Q: What does mBJ give for CsICl₆ (R3̄) (-4.5% (0001) biaxial strain)?
A: The 50th-percentile optical transition energy is 5.327 eV.

Q: What does r²SCAN give for Ba₄Zn₆AlTlSn₈ (I4̄2m)?
A: The density ρ is 6.622 g/cm^3, the mean nearest-neighbour distance is 2.934 Å, the a is 6.866 Å, the cell length c is 22.58 Å and the average nearest-neighbor distance at the 4-coordinate Al site is 2.763 Å.

Task: estimate the HSE06 result for Gd₂BiO₂ (I4/mmm) (-1% (001) biaxial strain).
Answer: average DOS within approximately ±0.2 eV of the Fermi level 0.104 states/eV per atom, spin polarisation near the Fermi level -1.45 %, largest local magnetic moment (spin contribution) 6.929 μB, total energy per atom referenced to zero strain 2.340 meV per atom and average in-plane stress (tensile positive) -1.849 GPa

Task: estimate the LDA result for ordered Ba₀.₇₅Ca₀.₂₅Se (P4/mmm).
Answer: m_h* (harmonic average over directions) 0.417 m₀